Simulation summary

The (102) facet of LaAsTe in Pnma, #62 was studied in r2SCAN+rVV10 (remark: may be polar), where its specific surface energy equals 0.86 J/m^2.

Within DFT-r2SCAN, the (20-21) facet of YHf2 in P6/mmm, #191 is found to have a specific surface energy of 1.59 J/m^2.

Within DFT-r2SCAN, the (100) surface of rutile TiO2 in P42/mnm is found to have a specific surface energy of 0.92 J/m^2. Measurements on TiO2 (rutile, P42/mnm) find a mean surface energy of 2.2 J/m² (surface enthalpy).

Within r2SCAN+rVV10, the (0001) surface of TiMoTe2S2 in R-3m is found to have a specific surface energy of 0.20 J/m^2.

Within DFT-r2SCAN, the (001) facet of SrLa2Cu2O7 in I4mm, #107 (remark: may be polar) is found to have a specific surface energy of 1.03 J/m^2.

The (001) facet of dibarium titanate (Ba2TiO4) in P21/c, #14 was studied in DFT-r2SCAN, where its specific surface energy equals 0.68 J/m^2.

Within r2SCAN+rVV10, the (210) facet of ZnIn2SiP4 in Pc, #7 is found to have a specific surface energy of 0.86 J/m^2.

The (201) facet of PtRuP8F24 in C2, #5 was studied in r2SCAN+rVV10 (remark: perhaps lowered by a distortion), where its specific surface energy equals 0.10 J/m^2.

Within DFT-r2SCAN, the (0001) facet of Sr4Ir2O9 in P321, #150 is found to have a specific surface energy of 0.76 J/m^2.

Within DFT-r2SCAN, the (210) facet of CsCl-type ruthenium monosilicide in Pm-3m, #221 is found to have a specific surface energy of 2.00 J/m^2.

The (112) facet of TiRh2Cu in P42/mmc, #131 was studied in DFT-r2SCAN, where its specific surface energy equals 2.20 J/m^2.

Within r2SCAN+rVV10, the (100) facet of LiAl5S8 in F-43m, #216 is found to have a specific surface energy of 0.55 J/m^2.

The (10-11) facet of CuTcO4 in P3121, #152 was studied in r2SCAN+U+rVV10, where its specific surface energy equals 0.36 J/m^2.

Within DFT-r2SCAN, the (100) facet of Na3AgAl4O8 in P-4, #81 is found to have a specific surface energy of 1.57 J/m^2.

Within DFT-r2SCAN, the (210) facet of Mo2GeB2 in P4/mbm, #127 is found to have a specific surface energy of 1.48 J/m^2.

The (210) surface of VW in Fd-3m was studied in DFT-PBEsol, where its specific surface energy equals 3.56 J/m^2.

The (11-20) surface of SrAs in P-62m was studied in DFT-r2SCAN, where its specific surface energy equals 0.69 J/m^2.

The (10-18) facet of Sr7Mg2Sb2Te6 in P-3m1, #164 was studied in r2SCAN+rVV10, where its specific surface energy equals 0.65 J/m^2.

The (001) facet of Li2Ni2Al3 in I4/mmm, #139 (spin-restricted) was studied in DFT-r2SCAN, where its specific surface energy equals 0.39 J/m^2.

Within DFT-PBEsol, the (001) facet of Ti2Al5Ge in Cmmm, #65 is found to have a specific surface energy of 1.65 J/m^2.

Within DFT-r2SCAN, the (102) facet of Ba2LaAlO5 in I4/mcm, #140 (remark: perhaps lowered by a distortion) is found to have a specific surface energy of 0.45 J/m^2.

The (0001) facet of Mg3SiTe in P63mc, #186 was studied in r2SCAN+rVV10, where its specific surface energy equals 0.11 J/m^2.

Within r2SCAN+rVV10, the (11-20) facet of WTeSe in R3m, #160 is found to have a specific surface energy of 1.08 J/m^2.

Within DFT-r2SCAN, the (001) facet of Cs2Ba4CuZn4Ge4Si25 in I-4, #82 is found to have a specific surface energy of 0.93 J/m^2.